First-principles data

Compound & Symmetry & System & Functional & Remark & Result \\
\hline
C3TaTi5 & No. 157 & - & GFN1-xTB (tight binding) & - & lowest optical phonon at the zone centre (negative if imaginary) 143.9 cm⁻¹ \\
Mg2Pt2Y & No. 139 & - & PBEsol & - & density of states within about 0.2 eV of the Fermi level 0.492 states/eV per atom \\
MoV2 & No. 164 & - & HSE06 & - & calculated band gap 0.00 eV \\
CdHg2STe3Zn & No. 8 & - & HSE06 & - & hole mass (harmonic mean over directions) 0.155 m_e; energy of mixing from CdHg2ZnTe4 and CdHg2ZnS4 in the Cm structure 28.52 meV/atom \\
O9Se4 & No. 148 & -3% biaxial strain in the (0001) plane & rVV10 & - & energy relative to the unstrained cell 11.21 meV/atom; mean in-plane stress, positive in tension -5.165 GPa \\
BaLaNa2 & No. 123 & - & HSE06 & doubtful: it includes the strain energy of another functional's geometry & formation energy 0.23 eV/atom \\
BrCoF & No. 11 & - & r2SCAN+rVV10 & - & largest spin moment on one atom 2.610 μB \\
Hg7S5Te2 & R3m & - & HSE06 & - & formation energy -0.22 eV/atom \\
GeO7SiSnTi & No. 1 & - & r2SCAN & doubtful & electron effective mass 3.69 m_e \\
Cs3K2AgSb2 & R-3m & -1.5% biaxial strain in the (0001) plane & OFR2 & - & energy relative to the unstrained cell 2.523 meV/atom; mean in-plane stress, positive in tension -0.667 GPa \\
Ba2Br5 & Ibam & -1.5% biaxial strain in the (001) plane & r2SCAN & without LO-TO splitting & highest zone-center phonon 148 cm-1 \\
Lu2S2Se & No. 71 & - & mTASK & - & calculated band gap 3.37 eV \\
Al2HgSeTe3 & No. 1 & - & PBEsol & doubtful & mean electronic relative permittivity 9.257; long-wavelength refractive index (mean over directions) 3.043 \\
trimanganese silicide (Mn3Si) & No. 123 & - & PBEsol+DMFT & - & largest instantaneous moment of a d shell 2.461 μB; mass enhancement of the quasiparticles 2.875 \\
AlBGa2P4 & No. 156 & +1.5% biaxial strain in the (10-10) plane & r2SCAN & - & lowest optical phonon at the zone centre (negative if imaginary) 75.42 cm⁻¹ \\
PdGa5 & P-62m & - & PBEsol & - & lowest optical phonon at the zone centre (negative if imaginary) 47.95 cm⁻¹ \\